Computed values

orthorhombic Sc3SeS2 in Immm, no. 71
functional: SevenNet-0 (machine-learned potential)
average volume per atom: 18.8 A^3/atom